{"compound": "Si5Ge3", "space_group": "P-43m", "method": "DFT (LDA)", "E_f [eV per atom]": 0.02}
{"compound": "cubic perovskite RbZnF3", "method": "DFT (r2SCAN)", "E_f [eV per atom]": -2.82}
{"compound": "hexagonal Lu3Y2GaN6", "space_group": "P-6m2", "method": "SCAN", "remark": "doubtful: it includes the strain energy of another functional's geometry", "E_f [eV per atom]": -1.61}
{"compound": "Mg2LiNi", "space_group": "P4/mmm", "method": "DFT (LDA)", "E_f [eV per atom]": -0.06}
{"compound": "orthorhombic MgZnZr2Bi2", "space_group": "Imma", "method": "optB86b-vdW", "remark": "doubtful: it includes the strain energy of another functional's geometry", "E_f [eV per atom]": -0.33}
{"compound": "orthorhombic Hf2TaTiN2", "space_group": "Amm2", "method": "OFR2", "E_f [eV per atom]": -1.32}
{"compound": "cubic Hf3Si", "space_group": "Pm-3m", "method": "DFT (LDA)", "E_f [eV per atom]": -0.37}
{"compound": "tetragonal Fe4Al3GaGe4", "space_group": "I4mm", "method": "DFT (PBEsol)", "E_f [eV per atom]": -0.28}